With HSE06 on r²SCAN geometries, we obtain for an In atom (bonded to 6 O; 3.77 Å from the defect) at an O vacancy holding one H (charge +1; as H on metal; the missing O was bonded to 2 Ga and 1 Zn; nearest metals Ga at 1.8 Å, Ga at 2.0 Å, Zn at 2.7 Å, Zn at 2.9 Å and Zn at 3.2 Å) in a-InGaZnO4 obtained at a quenching rate of 3 K ps⁻¹ (remark: such values missed their lab check, which had only other elements; a learned potential made the glass) a quadrupole coupling C_Q of ¹¹⁵In of -210 MHz. With DFT-r2SCAN, we obtain for an In atom (with a share of the trapped electrons; neighbours O at 2.22, 2.24, 2.26, 2.27, 2.30 and 2.58 Å; nearest metal In at 2.89 Å; 4.71 Å from the defect) at interstitial H (charge -1; as a hydroxyl; nearest metals Zn at 2.3 Å, In at 2.5 Å, Ga at 2.6 Å, In at 2.8 Å and In at 3.4 Å) in amorphous In-Ga-Zn-O (In:Ga:Zn = 3:2:1) (remark: such values missed their lab check, which had only other elements; a learned potential made the glass; it may ionize in a larger cell; metals trap two of the electrons, and in HSE06 such forms are almost never as stable as charge +1) a quadrupole coupling C_Q of ¹¹⁵In of 177 MHz and a field-gradient asymmetry η of 0.83. Calculations on an In atom (bonded to 6 O at 2.07 to 2.54 Å) in indium gallium oxide (amorphous, 3 In per 1 Ga) (melt-quench model no. 1, without defects) with r²SCAN with semicore states (remark: such values missed their lab check, which had only other elements; a learned potential made the glass; the sign means little, as η is near 1) yield a quadrupole coupling C_Q of ¹¹⁵In of -216 MHz. Calculations on an In atom (bonded to 5 O; to 6 O without the defect; 2.82 Å from the defect) at an O vacancy (charge +2; the missing O was bonded to 3 In and 1 Ga; nearest metals In at 2.2 Å, In at 2.4 Å, Ga at 2.6 Å, In at 2.8 Å and In at 3.8 Å) in amorphous In-Ga-Zn oxide (In:Ga:Zn = 4:1:1) with HSE06 on r²SCAN geometries (remark: such values missed their lab check, which had only other elements; a learned potential made the glass) yield a quadrupole coupling C_Q of ¹¹⁵In of 207 MHz. With HSE06 on r²SCAN geometries, we obtain for an In atom (bonded to 6 O; 3.07 Å from the defect) at interstitial H (charge -1; as a hydroxyl; nearest metals In at 2.4 Å, In at 2.6 Å, In at 2.7 Å, In at 2.8 Å and Ga at 3.1 Å) in indium gallium oxide (amorphous, 2 In per 1 Ga) (remark: such values missed their lab check, which had only other elements; a learned potential made the glass; metals trap two of the electrons, and in HSE06 such forms are almost never as stable as charge +1) a quadrupole coupling C_Q of ¹¹⁵In of -212 MHz. With r²SCAN with semicore states, we obtain for an In atom (bonded to 6 O at 2.13 to 2.32 Å) in amorphous In-Ga-Zn-O (In:Ga:Zn = 5:1:3) (melt-quench model no. 4, without defects) (remark: such values missed their lab check, which had only other elements; a learned potential made the glass) a quadrupole coupling C_Q of ¹¹⁵In of 116 MHz. With LAK on r²SCAN geometries, we obtain for an In atom (bonded to 5 O; 3.13 Å from the defect) at an O vacancy holding one H (charge -1; as H on metal; the missing O was bonded to 3 In and 1 Ga; nearest metals Ga at 1.7 Å, In at 2.4 Å, In at 2.6 Å, In at 2.9 Å and In at 3.4 Å) in amorphous In-Ga-Zn-O (In:Ga:Zn = 3:1:1) (remark: such values missed their lab check, which had only other elements; a learned potential made the glass; it may ionize in a larger cell; metals trap two of the electrons, and in HSE06 such forms are almost never as stable as charge +1; includes a lasting rearrangement of the glass) a quadrupole coupling C_Q of ¹¹⁵In of 177 MHz. Calculations on an In atom (neighbours O at 2.06, 2.09, 2.12 and 2.30 Å; H at 1.85 Å; nearest metal Ga at 3.11 Å; 1.85 Å from the defect) at an O vacancy holding two H (charge 0; as two H on metals; the missing O was bonded to 4 In; nearest metals In at 1.9 Å, In at 2.4 Å, In at 2.6 Å, In at 3.5 Å and In at 3.6 Å) in amorphous In-Ga-Zn-O (In:Ga:Zn = 2:1:1) with LAK on r²SCAN geometries (remark: such values missed their lab check, which had only other elements; a learned potential made the glass; includes a lasting rearrangement of the glass) yield a quadrupole coupling C_Q of ¹¹⁵In of -114 MHz and a field-gradient asymmetry η of 0.89. Calculations on an In atom (bonded to 6 O at 2.13 to 2.33 Å) in amorphous In-Ga-Zn-O (In:Ga:Zn = 3:1:2) (melt-quench model no. 1, without defects) with DFT-r2SCAN (remark: such values missed their lab check, which had only other elements; a learned potential made the glass) yield a quadrupole coupling C_Q of ¹¹⁵In of -193 MHz and a field-gradient asymmetry η of 0.14. With DFT-r2SCAN, we obtain for an In atom (with a share of the trapped electrons; neighbours O at 2.11, 2.18, 2.35, 2.42 and 2.43 Å; nearest metal Ga at 2.90 Å; 1.76 Å from the defect) at an O vacancy (charge 0; the missing O was bonded to 2 In and 1 Ga; nearest metals Ga at 1.6 Å, In at 1.8 Å, In at 1.9 Å, In at 3.1 Å and Ga at 3.3 Å) in amorphous In-Ga-Zn oxide (In:Ga:Zn = 4:2:3) (remark: such values missed their lab check, which had only other elements; a learned potential made the glass) a quadrupole coupling C_Q of ¹¹⁵In of -217 MHz and a field-gradient asymmetry η of 0.82. Calculations on an In atom (bonded to 5 O; 3.01 Å from the defect) at interstitial H (charge -1; as a hydroxyl; nearest metals Zn at 2.3 Å, Zn at 2.4 Å, In at 2.7 Å, Zn at 2.7 Å and Zn at 2.8 Å) in indium zinc oxide (amorphous, 1 In per 3 Zn) with DFT-r2SCAN (remark: such values missed their lab check, which had only other elements; a learned potential made the glass; it may ionize in a larger cell; metals trap two of the electrons, and in HSE06 such forms are almost never as stable as charge +1) yield a quadrupole coupling C_Q of ¹¹⁵In of -97 MHz and a field-gradient asymmetry η of 0.84. With DFT-r2SCAN, we obtain for an In atom (bonded to 5 O; 3.20 Å from the defect) at interstitial H (charge -1; as H on metal; nearest metals Zn at 1.6 Å, Zn at 1.7 Å, Zn at 2.7 Å, Zn at 2.8 Å and In at 2.8 Å) in amorphous In-Zn oxide (In:Zn = 1:5) (remark: such values missed their lab check, which had only other elements; a learned potential made the glass; usually not the lowest form at this charge) a quadrupole coupling C_Q of ¹¹⁵In of 64 MHz and a field-gradient asymmetry η of 0.52. With HSE06 on r²SCAN geometries, we obtain for an In atom (bonded to 6 O; to 5 O without the defect; 3.75 Å from the defect) at interstitial H (charge -1; as H on metal; nearest metals In at 1.8 Å, Ga at 1.9 Å, Ga at 3.2 Å, In at 3.3 Å and Ga at 3.7 Å) in amorphous In-Ga oxide (In:Ga = 1:2) (remark: such values missed their lab check, which had only other elements; a learned potential made the glass; usually not the lowest form at this charge) a quadrupole coupling C_Q of ¹¹⁵In of 346 MHz. Calculations on an In atom (bonded to 6 O; to 5 O without the defect; 3.87 Å from the defect) at interstitial H (charge -1; as H on metal; nearest metals Zn at 1.6 Å, In at 2.1 Å, Zn at 2.5 Å, Ga at 2.5 Å and Zn at 3.2 Å) in amorphous In-Ga-Zn-O (In:Ga:Zn = 2:1:2) with DFT-r2SCAN (remark: such values missed their lab check, which had only other elements; a learned potential made the glass; usually not the lowest form at this charge; includes a lasting rearrangement of the glass) yield a quadrupole coupling C_Q of ¹¹⁵In of 163 MHz and a field-gradient asymmetry η of 0.66. With LAK on r²SCAN geometries, we obtain for an In atom (bonded to 6 O; 3.40 Å from the defect) at an O vacancy holding two H (charge 0; as two H on metals; the missing O was bonded to 4 In; nearest metals In at 2.3 Å, In at 2.6 Å, In at 2.6 Å, In at 2.8 Å and Zn at 3.0 Å) in indium zinc oxide (amorphous, 1 In per 2 Zn) (remark: such values missed their lab check, which had only other elements; a learned potential made the glass) a quadrupole coupling C_Q of ¹¹⁵In of 286 MHz. With DFT-r2SCAN, we obtain for an In atom (neighbours O at 2.14, 2.15, 2.21, 2.24, 2.28 and 2.31 Å; nearest metal Zn at 3.14 Å; 2.59 Å from the defect) at interstitial H (charge +1; as a hydroxyl; nearest metals Zn at 2.5 Å, In at 2.6 Å, In at 2.6 Å, Zn at 2.6 Å and Zn at 2.9 Å) in indium zinc oxide (amorphous, 1 In per 1 Zn) (remark: such values missed their lab check, which had only other elements; a learned potential made the glass; includes a lasting rearrangement of the glass; the sign means little, as η is near 1) a quadrupole coupling C_Q of ¹¹⁵In of 173 MHz and a field-gradient asymmetry η of 0.93.